Computed values

single Br atom on free-standing nanoporous graphene (one hexagon of six C atoms removed, 6 pore-edge atoms substituted by N) / r²SCAN+rVV10 (remark: barely checked against measurements) / binding energy (at its deepest site, against the free atom, positive if bound) 0.54 eV / energy relative to ½ Br2 (at its deepest site) 0.62 eV
an isolated pair of neutral He and Fe atoms, lowest electronic state found, positive if the Fe end is positive / scalar-relativistic r²SCAN / dipole moment (0.25 Å apart) 1.25 D / dipole moment (0.3 Å apart) 1.36 D / dipole moment (0.35 Å apart) 1.52 D / dipole moment (0.4 Å apart) 1.71 D / dipole moment (0.45 Å apart) 1.88 D / dipole moment (0.5 Å apart) 2.02 D
fifth transition state in the aqueous cleavage of the Ge-O bond of GeCl3-OGeH3 (a cluster model of GeO2) by H2O2 (keeping its O-O bond), 3 further explicit waters, etchant at 1 mol/L, associative path; at this point: H transfer / ωB97M-V/SMD//B3LYP-D4 / Ge-O Wiberg bond order (bond to the leaving group) 0.40 / intrinsic atomic orbital charge on the central Ge 1.26 e / intrinsic atomic orbital charge on the leaving O -0.75 e
wurtzite AlN alloyed with Sc at 41.7% of the cation sites, stress-free, one quasi-random Al28Sc20N48 cell / LDA (remark: the same calculation in r2SCAN+rVV10 missed its lab check; functionals disagree widely) / electromechanical coupling kt² 39.6 %